DFT results

Th3Ge2 (P4/mbm), -0.75% biaxial strain in the (001) plane
functional: PET-OMat-S (machine-learned potential)
lowest zone-center optical phonon frequency (negative if imaginary): 60.76 1/cm

Hf2TiNbO8 (P2)
functional: CHGNet 0.3.0 (machine-learned potential)
lowest zone-center optical phonon frequency (negative if imaginary): 65.10 1/cm

Mg7La (P4/mmm), under biaxial strain of +1% in the (001) plane
functional: SevenNet-l3i5 (machine-learned potential)
lowest zone-center optical phonon frequency (negative if imaginary): 71.92 1/cm

AgCuH2O2 (P-4m2)
functional: MACE-MPA-0 (machine-learned potential)
lowest zone-center optical phonon frequency (negative if imaginary): -70.26 1/cm

Ti2PdZn (P4/mmm)
functional: PBEsol
lowest zone-center optical phonon frequency (negative if imaginary): 117.3 1/cm

Na2HCl (R-3m), under biaxial strain of +0.5% in the (10-10) plane
functional: PBE
lowest zone-center optical phonon frequency (negative if imaginary): 119.5 1/cm
mean high-frequency relative permittivity: 2.760
polarization-averaged long-wavelength refractive index: 1.661

ordered InAs0.5Sb0.5 (P3m1), pressurized to 3 GPa
functional: PBEsol
lowest zone-center optical phonon frequency (negative if imaginary): 24.53 1/cm

FePI (Pmn21), -1% uniaxial strain along [010]
functional: PBEsol
lowest zone-center optical phonon frequency (negative if imaginary): 116.9 1/cm